| Compound | Space group | System | Theory | Remark | Surface energy [J/m2] |
|---|---|---|---|---|---|
| (110) intermetallic PdNi2Al3 surface | P4/mmm | 4.1 Å slab | r²SCAN | - | 1.67 |
| (100) intermetallic Ag4Cu surface | Cmcm | 5.9 Å slab | PBEsol | - | 1.20 |
| (11-20) intermetallic PdNi surface | P3m1 | 6.6 Å slab | HSE06 | doubtful: it includes the strain energy of another functional's geometry | 1.50 |
| Ti2Cr2C3 | C2/m | (001) surface, 9.6 Å film | LDA | doubtful: it includes the strain energy of another functional's geometry | 3.00 |
| (0001) intermetallic Cu2Sn3 surface | R-3c | 7.9 Å slab | HISS | doubtful: it includes the strain energy of another functional's geometry | 0.88 |
| (100) intermetallic Hf2Co2In surface | P4/mbm | 10.6 Å slab | MS-PBEl | doubtful: it includes the strain energy of another functional's geometry | 1.87 |
| beryllium cadmium sulfide BeCd3S4 | I-42m | (100) surface plane, 5.6 Å slab | r²SCAN+rVV10 | - | 1.30 |
| (010) intermetallic Ca2YAu3 surface | Cmmm | 7.6 Å slab | PET-OMAD-S (machine-learned potential) | - | 0.60 |
| (110) intermetallic Ag4CuIn surface | P4/mmm | 8.4 Å slab | r²SCAN | - | 0.92 |
| Ba4PdCuZn2 | P-6m2 | (11-20) surface, 6.7 Å film | PBEsol | - | 0.57 |
| (100) intermetallic AgAl surface | P4/mmm | 10.0 Å slab | MACE-MPA-0 (machine-learned potential) | - | 0.79 |
| (101) intermetallic Au2Sn surface | I4/mmm | 17.0 Å slab | HSE06 | doubtful: it includes the strain energy of another functional's geometry | 0.67 |
| (100) ordered Ga0.6Al0.4As surface | I-4m2 | 8.0 Å slab | LDA | doubtful: it includes the strain energy of another functional's geometry | 0.86 |
| lithium titanium nitride Li2TiN2 | P-3m1 | (11-20) surface plane, 4.6 Å slab | LDA | doubtful: it includes the strain energy of another functional's geometry | 2.28 |
| MgLaGa2Al | I-4m2 | (100) surface, 6.5 Å film | MACE-MPA-0 (machine-learned potential) | - | 0.98 |
| (010) intermetallic Ni6GaAl5 surface | Cmmm | 6.1 Å slab | HSE06 | doubtful: it includes the strain energy of another functional's geometry | 1.75 |
| AgSn | I4/m | (110) surface, 15.0 Å film | PET-OMat-S (machine-learned potential) | - | 0.36 |
| Pt3Sn | P63/mmc | (0001) surface, 6.9 Å film | HSE06 | doubtful: it includes the strain energy of another functional's geometry | 1.30 |
| zirconium germanide Zr2Ge | P-62m | (10-10) surface plane, 6.4 Å slab | PET-OMAD-S (machine-learned potential) | - | 1.87 |
| (001) intermetallic Ti8Zn surface | I4/mmm | 7.8 Å slab | BEEF-vdW | doubtful: it includes the strain energy of another functional's geometry | 1.75 |
| silver germanide Ag8Ge | I4/mmm | (100) surface plane, 12.9 Å slab | r²SCAN | - | 1.01 |
| Ta2VFe | Fm-3m | (110) surface, 8.7 Å film | MACE-MPA-0 (machine-learned potential) | - | 2.34 |
| barium gold phosphide Ba2AuP | R-3m | (11-20) surface plane, 13.9 Å slab | r²SCAN+D3(BJ) | doubtful: it includes the strain energy of another functional's geometry | 0.70 |
| Sr2Sb2Te | I4/mmm | (101) surface, 8.3 Å film | PBEsol | - | 0.43 |
| RuCu2Al6 | P-3m1 | (10-11) surface, 9.9 Å film | HSE06 | doubtful: it includes the strain energy of another functional's geometry | 1.51 |
| (110) intermetallic Fe3Al5 surface | P4/mmm | 6.2 Å slab | PET-OMat-S (machine-learned potential) | - | 1.83 |
| (001) CsC2N5 surface | C2/c | 9.0 Å slab | LDA | doubtful: it includes the strain energy of another functional's geometry | 0.16 |
| CdGaSbSe | R3m | (11-20) surface, 10.8 Å film | PBEsol | - | 0.42 |
| (100) intermetallic Rh3CuGa4 surface | I4/mmm | 6.0 Å slab | HSE06 | doubtful: it includes the strain energy of another functional's geometry | 1.43 |
| BaMnRhP2 | I-4m2 | (100) surface, 5.9 Å film | HISS | doubtful: it includes the strain energy of another functional's geometry | 0.13 |
| copper phosphide Cu5P2 | Ibam | (010) surface plane, 11.1 Å slab | PBEsol | - | 1.06 |
| lithium tantalum ruthenium silicide LiTaRuSi | F-43m | (110) surface plane, 10.6 Å slab | r²SCAN | - | 2.30 |